Crystal & Case & Method & Distance from Mg to its nearest bonded O neighbour [Å] & Longest Mg–O bond length [Å] & Interatomic distance of the Mg-O bond (substrate to adsorbate) [Å] \\
\hline
MgO(100) (clean surface) & surface Mg atom (bonded to 5 O, and to O of the adsorbate; 0.1 Å above the adsorbate-free surface's top heavy atom) beside intact adsorbed MeOH, at a coverage of 0.71/nm² & r²SCAN+rVV10 & 2.06 & 2.20 & 2.18 \\